Sn3TiS5Se3 in Pm, Nb(Ti), 1 out of 4 by rev-vdW-DF2 -> calculated highest occupied to lowest unoccupied eigenvalue gap 0.000 eV
Ti2Mo2Ru in I4/mmm by r2SCAN+D3(BJ)-ATM -> mean atomic volume 15.1 Å^3/atom
Hf2SrN3 in Immm, V(Sr)^{0}, 30-atom supercell by r2SCAN -> N(E) within ~0.4 eV of E_F 0.221 states/eV per atom
Al5Ni3Ru3Ta in P4mm, Ag(Ru) (next to 8 Al, 1 Ni and 5 Ru), 1 out of 12 by PBEsol -> N(E) within ~0.4 eV of E_F 0.517 states/eV per atom
BaZnGe3 in I4mm, (100) surface, 4.7 Å film by r2SCAN -> surface energy σ 0.55 J/m2
Al2Ga3InN6(10-10) surface in P31m, 14.5 Å slab by N12-SX -> electron affinity (EA) 3.18 eV
AlZn2CaSi(100) surface in I-4m2, 6.0 Å slab by HSE06 -> N(E) within ~0.2 eV of E_F 0.386 states/eV per atom
TaZrAlO6(100) surface in P42nm, 9.3 Å slab by r2SCAN+D3(BJ)-ATM -> VBM depth below vacuum 8.01 eV
HPbOI, P(O) in a sheet, 25% P-doped by r2SCAN+rVV10 (remark: doubtful) -> total spin magnetic moment of the cell 0.167 μB, maximum site-projected spin moment 0.034 μB
inverse Heusler Mn2CoGa in F-43m, Rh substituting for Co, 1 in 8 by N12 (remark: doubtful) -> N(E) within ~0.4 eV of E_F 0.589 states/eV per atom, spin polarization near the Fermi level 59.67 %, total spin magnetic moment of the cell 16.21 μB, maximum site-projected spin moment 2.483 μB
KNaLi4Ag2I8 in Cm by r2SCAN -> average high-frequency dielectric constant 3.151, direction-averaged n(0) 1.775
InAgTi in P63/mmc by r2SCAN+D3(BJ) -> mean atomic volume 18.2 Å^3/atom
Co2Fe(110) surface in C2/m, 10.2 Å slab by EAM (force field) -> surface energy σ 2.08 J/m2
AlGa2N3 in P3m1, C(N) (site 2 of 6), 16.7% C-doped by r2SCAN -> a-axis lattice constant 3.156 Å, lattice constant c 15.74 Å, average distance from the dopant site to its 4 nearest neighbors 2.014 Å, volume change per atom 2.040 %
ScSCl in Pmmn, Sn(Sc), 1 out of 8 by MACE-MPA-0+D3(BJ) (machine-learned potential) -> substitutional energy 4.40 eV
CoGeTe in Pbca, (001) surface, 11.0 Å film by WC (remark: doubtful: it includes the strain energy of another functional's geometry) -> surface energy σ 1.06 J/m2